First-principles data

crystal & symmetry & system & theory & result \\
\hline
RbNaGa2Si2 & P4mm & - & BEEF-vdW & E_f 0.01 eV/atom \\
Pb2SeTe & Pmm2 & +2.4% uniaxial strain along [010] & DFT-HSE06 & lowest zone-center optical phonon frequency (negative if imaginary) -60.50 cm-1 \\
TaV2C2 & R-3m & - & AM05 & E_f -0.56 eV/atom \\
Mg4CuAg2 & R-3m & - & HSEsol+SOC & calculated band gap Eg 0.00 eV \\
Rh2PdZn3 & P4/mmm & at 8 GPa & r2SCAN+D3(BJ)-ATM & calculated band gap Eg 0.00 eV \\
Zn2CdAl2 & I4/mmm & on the lattice of Zn2InAl2 & vdW-DF-cx & near-Fermi-level density of states (DOS, window half-width ≈ 0.2 eV) 0.410 states/eV per atom \\
Mn2BiS & R-3m & - & DFT-PBEsol & lowest zone-center optical phonon frequency (negative if imaginary) 92.08 cm-1 \\
GeSi7 & Pmm2 & - & DFT-PBEsol & bulk elastic modulus 91 GPa \\